Task: estimate the RPBE result for Ru diffusion along the Σ5(310)[001] STGB in fcc Rh (remark: the same calculation in r2SCAN missed its lab check; may depend on the cell's width; not relaxed in its magnetic state).
Answer: minimum activation energy over directions, referenced to bulk diffusion -2.40 eV and effective boundary activation energy with segregation, Qgb + E_seg, minus the bulk activation energy (lowest-Q direction) -2.48 eV